DFT results

| compound | system | method | remark | d_H-O (new bond, product state) [Å] | d_Ru-H (new bond, product state) [Å] |
|---|---|---|---|---|---|
| amorphous WO3 with 4.1 OH per nm² (a model of tungsten's native oxide), carrying the product of O-H* + RuCp2 → O-Ru(C5H5)* + CpH | reaction Ru(C5H5)* + H2 → RuH(C5H5)* + H* (with that H on an atom that held the fragment), 1.46 nm² supercell | r²SCAN+rVV10 | one patch of a glass that a learned potential made; the path was followed in a higher electronic state; the precursor's own reaction is doubtful | 0.98 | 1.60 |